DFT results

PET-OMat-S (machine-learned potential) gives BaPbMnO4 (space group I4mm) a volume per atom of 14.9 Å3/atom. SG4 gives Hg2SiSe4 (space group I-42m) a formation energy of -0.29 eV per atom.